hydrogenated amorphous SiC with 42 atomic percent hydrogen (simulated as Si40C44H60), reaction Si-Si + HCl → Si-Cl + H-Si of one molecule with one Si-Si bond, at one 2.39 Å bond picked as typical, with the attacked Si bonded to 2 C and 2 Si, and the leaving Si to 1 H, 2 C and 1 Si at angles of 98°, 116° and 116° to the bond by r2SCAN+rVV10 (remark: this method missed its lab check on reaction energies; the glass is a bond-switching model) => reaction free energy (25 °C, 1 bar of each gas) -0.04 eV, reaction free energy (400 °C, 1 bar of each gas) 0.56 eV, reaction free energy (900 °C, 1 bar of each gas) 1.32 eV
bare Mo(110) versus amorphous Si3N4 with 4.3 NH2 and 4.3 NH per nm², initial uptake of MoCl5 after the inhibitor pyridine (100 Pa; a layer with a one-molecule gap in each cell wherever it stays), precursor at 10 Pa by transition-state theory on r2SCAN+rVV10 (no better than guessing on published processes) (remark: this method missed its lab check on sticking probabilities; first steps on ideal surfaces, not a film's selectivity; one patch of a glass that a learned potential made; the slab has a lower form; this approach missed its lab check on selectivity; uptake on Mo(110) may be too high; uptake on Si3N4 may be too high) => base-10 logarithm of the uptake rate on Mo(110) relative to Si3N4 at 250 °C 0.0, base-10 logarithm of the uptake rate on Mo(110) relative to Si3N4 at 400 °C 0.1, base-10 logarithm of the uptake rate on Mo(110) relative to Si3N4 at 550 °C 0.5
amorphous In-Ga oxide (In:Ga = 1:1), O atom (bonded to 1 In and 2 Ga; 3.41 Å from the defect) at an O vacancy (charge 0; the missing O was bonded to 3 In; nearest metals In at 1.7 Å, In at 1.9 Å, In at 2.6 Å, Ga at 3.4 Å and Ga at 3.5 Å) by LAK on r2SCAN geometries (remark: such values missed their lab check; a learned potential made the glass) => electric quadrupole coupling constant C_Q of the O-17 nucleus 4.92 MHz
4H-silicon carbide, Co_i migration, path: the lowest for long-range travel within one plane, charge +1 by DFT (PBEsol) (remark: the supercell may bias an open shell's anisotropy; not checked against measurements) => lowest eigenvalue of the saddle-point elastic dipole tensor relative to the orientation-averaged ground state (positive for lattice expansion) 1.2 eV, intermediate principal component of the activation elastic dipole, saddle point minus orientation-averaged ground state (positive if it expands the crystal) 8.1 eV, max. principal value of the migration dipole tensor, transition state minus orientational average of the ground state (> 0 for expansion) 16.3 eV
gas-phase dissociation ScMe2(OH)⁺ → ScMe2 + OH⁺ by ωB97M-V//ωB97X-D3(BJ) (remark: not checked against measurements) => ΔE_diss(0 K) 10.34 eV
product complex of the gas-phase reaction Si(CH3)2(N(CH3)2)2 + Si(NH2)4 → Si(CH3)2(NH2)(N(CH3)2) + Si(NH2)3(N(CH3)2), singlet; second reactant: a molecular model of an amino group; surface modeled: silicon nitride by ωB97M-V//ωB97X-D3(BJ) (remark: not checked against measurements) => enthalpy relative to the separated reactants at 298 K -29.0 kJ mol⁻¹
gas-phase dissociative ionization e⁻ + SiEt(OMe)2 → Si(OMe)2 + C2H5⁺ + 2 e⁻ by B2GP-PLYP-D3(BJ)//ωB97X-D3(BJ) (remark: not checked against measurements) => Eth (thermochemical, 0 K) 9.59 eV
gas-phase ion-pair formation e⁻ + TiCpCl3 → TiCl3⁻ + Cp⁺ + e⁻ by r2SCAN-D4//ωB97X-D3(BJ) (remark: not checked against measurements) => Eth (thermochemical, 0 K) 9.57 eV
Hf0.5Zr0.5O2 (polar orthorhombic Pca2₁) doped with Ca on 9.38% of the cation sublattice and charge-balanced by vacancies on 4.69% of O sites, stress-free, one quasi-random Zr15Hf14Ca3O61 cell, single domain, axis 1 the long one and 3 along the polarization as counted from fluorite by r2SCAN+rVV10 (remark: not checked against measurements; a more distorted form of the stress-free polar phase is lower; uncertain, as one strain is very soft) => piezoelectric charge coefficient (d33) -1.7 pm/V, piezoelectric charge coefficient (d31) 21.3 pm/V, piezoelectric charge coefficient (d32) -18.4 pm/V, piezoelectric charge coefficient (d15) 5.1 pm/V, piezoelectric charge coefficient (d24) 9.0 pm/V
β-Si3N4(0001) with surface group densities of 6.0 nm⁻² for NH2 and 6.0 nm⁻² for NH, etch step (*N)2(*NH)SiF + H2O(g) → (*N)2SiF(OH)···*NH2 (H2O adding across the Si-N back bond (to *NH); biaxially strained by -4%), 1.38 nm² cell by transition-state theory on r2SCAN+rVV10 (remark: this method missed its lab check on barriers) => log10(r/s⁻¹) for barrier crossing per vacant site from the gas at 1 Torr and 25 °C -21.9, log10(r/s⁻¹) for barrier crossing per vacant site from the gas at 1 Torr and 250 °C -11.8, log10(r/s⁻¹) for barrier crossing per vacant site from the gas at 1 Torr and 600 °C -6.4, common logarithm of the rate coefficient in s⁻¹ for crossing the barrier from the adsorbed state at 25 °C -19.0, common logarithm of the rate coefficient in s⁻¹ for crossing the barrier from the adsorbed state at 250 °C -6.2, common logarithm of the rate coefficient in s⁻¹ for crossing the barrier from the adsorbed state at 600 °C 0.6
clean Cu(111) surface, reaction HfCl4 → HfCl3* + Cl* at a full inhibitor layer of butylphosphonic acid (bound by BuPO3H2 → PC4H10O3* + ½ H2; 5.4 per nm²), less one molecule per cell,, 1.48 nm² cell by rev-vdW-DF2//r2SCAN+rVV10 (remark: not checked against measurements; from a constrained structure, not a true saddle; the inhibitors move aside, over an unknown barrier; the reference layer relaxed to a lower form; the top may be a constrained point on the way into the layer) => ETS − E(separated reactants) 0.64 eV, ΔE‡ shift of the TS level by the inhibitor (inhibited − uninhibited, best site on each) 1.28 eV
the Nb adatom on Al-terminated D022 Al3Nb(110), ideal cut, lowest-energy termination by r2SCAN meta-GGA (remark: not checked against measurements; its lowest form is Nb on Al's site plus Al adatom; may include the magnetism of the slab's underside; uses lower magnetic states in which it wasn't relaxed) => effective attempt frequency ν* (Vineyard) for migration along [-110] 0.81 THz, ν_imag at the saddle point (magnitude), along [-110] 1.3 THz
L12 Al3Sc (Pm-3m), Be on Sc's site by DFT (PBEsol) (remark: not checked against measurements) => Ω_rel -4.0 Å³, minimum dE_f/dε over defect orientations for biaxial tensile strain in the (001) plane 32 meV/%, biaxial strain coefficient of the defect formation energy ((001) plane, tensile positive), highest value over all orientations 44 meV/%, minimum ∂E_form/∂ε over orientations, uniaxial tension along [100] with lateral relaxation 8 meV/%, highest slope of formation energy vs. tensile strain among defect orientations, uniaxial stress along [100] 18 meV/%
bare Rh(111), ordered monolayer of the thiol C18H38S (R-SH → RS* + ½ H2, R = octadecyl), 5.36 molecules per nm², 1 per cell by optB88-vdW on rev-vdW-DF2 geometries (remark: not checked against measurements) => monolayer formation energy per molecule from the uncoated substrate and the vapor (negative values favorable) -3.78 eV
clean RuAl(110) slab, surface Ru atom (bonded to H, 6 Al and 4 Ru; level with the adsorbate-free surface's top heavy atom) beside reacted RuCp2 (split into C10H9Ru (on Al and Ru) and H (on Ru)), coverage 1.00 per nm² by r2SCAN+rVV10 (remark: other products may be lower) => d(Ru–H) 1.83 angstrom, shortest Ru–Al bond 2.57 angstrom, maximum Ru–Al bond length 2.61 angstrom, shortest Ru–Ru bond length 2.92 angstrom, longest Ru–Ru bond length 3.02 angstrom
Ti(CH3NCH2)(N(CH3)2)Cl2/Al-terminated Al3Ti(110) by r2SCAN+rVV10//rev-vdW-DF2 (remark: the same calculation in rev-vdW-DF2 missed its lab check) => formation energy w.r.t. Ti(s) + CH4(g) + NH3(g) + HCl(g) + H2(g) -1.28 eV
hydrogenated amorphous SiCN with 21 atomic percent hydrogen (simulated as Si46N32C26H28), one Kr atom, at one cell's bottleneck, in a ring of 6 Si, 3 C and 3 N atoms, centred 0.7 Å from the nearest atom of the undisturbed glass, closest contact Kr to H 2.34 Å by PBE0-D3(BJ) on r2SCAN+rVV10 geometries (remark: not checked against measurements; the glass is a bond-switching model; bonds of the glass change) => percolation barrier for permeation through the glass, measured from the free gas 4.90 eV
non-crystalline SiO2 with 4.1 surface OH groups per square nanometer, bis(cyclopentadienyl)dihydridomolybdenum adsorbed, 1.45 nm² cell, gas at 10 Pa by transition-state theory on rev-vdW-DF2//r2SCAN+rVV10 (remark: not checked against measurements; one patch of a glass that a learned potential made; the slab has a lower form) => log10(θ) at adsorption-desorption equilibrium for the intact molecule, 250 °C, reactions ignored -3.2
gaseous OsI2, name: osmium diiodide by ωB97M-V//ωB97X-D3(BJ) => Os 5d contribution to the orbital occupied by the extra electron at the optimized anion geometry 100 %, RMS orbital radius of the additional electron in the relaxed negative ion 1.1 angstrom
interstitial F atom beneath the θ-CuAl2(001) surface with Al termination, the most weakly bound atom of an adsorbed layer of 5.5 F atoms/nm² (4 per cell), with the others left on the surface, most stable site up to 2.15 Å deep by rev-vdW-DF2 => F local vibrational mode (LVM) frequency, lowest of three, host frozen 205 cm^-1, middle of three vibrational eigenfrequencies with only the F atom free to move 231 cm^-1, largest of the three fluorine vibration frequencies in the rigid-lattice approximation 481 cm^-1
a-In-Ga-Zn-O (In:Ga:Zn = 1:1:4) containing an O_i defect, at a site where it rests at charge 0 as a peroxide ion, with O bonded to Zn at 2.00 Å, In at 2.23 Å, and O bonded to Zn at 1.97 Å, Zn at 1.98 Å, Fermi level at the conduction band minimum, against ½O2 by r2SCAN meta-GGA (remark: a learned potential made the glass; not checked against measurements, and a related check on crystals missed; one site in one model; includes a lasting rearrangement of the glass) => formation energy in charge state -2 -1.07 eV
reaction Ti(N(CH3)2)2Cl2* → Ti(CH3NCH2)(N(CH3)2)Cl2* + H* on Al-terminated γ-TiAl(110) by r2SCAN+rVV10//rev-vdW-DF2 (remark: this method puts whole depositions too far uphill; the slab's lower magnetic state isn't used) => ΔE of reaction with adsorbates at infinite separation -0.02 eV
polar orthorhombic (Pca21) ZrO2 with Si on 6.25% of the cation sites, stress-free, one quasi-random Zr30Si2O64 cell, single domain, axis 1 the long one and 3 along the polarization as counted from fluorite by r2SCAN+rVV10 (remark: not checked against measurements) => stiffness coefficient C11 302 GPa, stiffness coefficient C22 368 GPa, stiffness coefficient C33 377 GPa, stiffness coefficient C23 130 GPa, stiffness coefficient C13 98 GPa, stiffness coefficient C12 118 GPa
one W atom on free-standing monolayer 1H-MoSe2 with a vacancy of one Mo and all its six Se neighbours, at the transition state for passing through by r2SCAN+rVV10 => vertical distance from the sheet midplane 0.44 angstrom, QTAIM charge of W 0.74 e, m_Hirshfeld(W) 0.01 μ_B, net magnetic moment (spin) 0 μ_B, r_min(W–Se) 2.50 angstrom, r_min(W–Mo) 2.70 angstrom